DFT results

According to HSEsol, PbTiB2O6 [R-3, No. 148] has a computed bandgap energy of 4.03 eV.
At the HSE06 level, silicon(IV) selenide (SiSe2) [P2_1/c, No. 14] shows a computed bandgap energy of 3.11 eV. When SiSe2 (phase not stated) is measured, the band gap is 2.4 eV.
According to r2SCAN+rVV10, NaNbSe2 [P63/mmc] has a computed bandgap energy of 0.70 eV.
According to HSE06 with spin-orbit coupling, ordered Bi2Te0.5Se2.5 [P-3m1, No. 164] has a computed bandgap energy of 0.26 eV.
According to r2SCAN, ThMo6Te8 [R-3] has a computed bandgap energy of 0.53 eV.
According to r2SCAN, Ta7B4C6 [C2/m] (no spin) has a computed bandgap energy of 0.00 eV.
At the HSE06 level, CdZnSn2O6 [P-1] shows a computed bandgap energy of 3.01 eV.
According to r2SCAN, Ga12TlAs13 [R3, No. 146] has a computed bandgap energy of 0.71 eV.